Calculated properties

[r2SCAN] ordered Cs0.5RbNa1.5As (R-3m, No. 166) (remark: without LO-TO splitting): ω_max(Γ) = 276 cm-1
[HSE12s+SOC] Ba2TlSbO6 (I4/m, No. 87), P = 8 GPa: V/N = 14 Å^3/atom
[PBEsol] Ta2V2WMn intermetallic (P4mm, No. 99): density of states N(E) averaged over approximately EF ± 0.2 eV = 0.780 states/eV per atom, GH = 76.28 GPa, Young's modulus (Voigt–Reuss–Hill average) = 206.6 GPa, stiffness matrix element C11 = 378.4 GPa, stiffness matrix element C12 = 173.4 GPa, stiffness matrix element C13 = 161.7 GPa
[PBEsol] BaSrAsI (R3m, No. 160), +0.8% (11-20) biaxial strain: strain energy = 0.665 meV per atom, ⟨σ∥⟩ (tension positive) = 0.417 GPa
[HSE06] ordered In0.8Ga0.2P0.2As0.8 (Imm2, No. 44), under uniaxial strain of -0.8% in the [010] direction: V/N = 27 Å^3/atom
[r2SCAN] Cd5HgSe4Te2 (P3m1), +4.5% uniaxial strain along [11-20], other dimensions held: strain energy = 12.19 meV per atom, applied uniaxial stress (σ > 0 for tension) = 2.709 GPa
[PBEsol] ordered CdS0.6Te0.4 (C2, No. 5) (remark: doubtful): static k value = 11
[PBEsol] K2TiTaO6 (potassium titanium tantalum oxide) (Fm-3m, No. 225): V/N = 12 Å^3/atom
[r2SCAN] NbAuAl2 intermetallic (P4/mmm, No. 123): density = 8.738 g/cm³, avg. NN distance rNN = 2.816 Å, length of lattice vector a = 2.876 Å, c = 7.900 Å, average nearest-neighbor distance at the 8-coordinate Au site = 2.797 Å
[SevenNet-0 (machine-learned potential)] Pb4SbBiO (I4mm, No. 107) (remark: doubtful: it relaxed to a cell whose proportions differ from the given one's by over 8%; without LO-TO splitting): ω_max(Γ) = 297 cm-1
[PBEsol] CdZn2Se3 (Imm2), at 1 GPa (remark: doubtful): direction-averaged optical dielectric constant = 7.630, n∞ (orientational average) = 2.762
[PBEsol] WNi intermetallic (P4/mmm, No. 123), at the lattice parameters of WIr: magnetization M = 0.0 Bohr magnetons per atom
[PBEsol] Sc2S2Se (Immm): static k value = 21
[HSE06] MnSi2 (I4/mcm): density of states N(E) averaged over approximately EF ± 0.2 eV = 0.303 states/eV per atom
[r2SCAN] NbTaRuC (niobium tantalum ruthenium carbide) (P-6m2, No. 187): density of states N(E) averaged over approximately EF ± 0.2 eV = 0.584 states/eV per atom
[PBEsol] LiInTe2 (lithium indium telluride) (P-3m1, No. 164), under uniaxial strain of -0.75% in the [11-20] direction: lowest zone-centre optic mode frequency (negative when imaginary) = 85.99 cm-1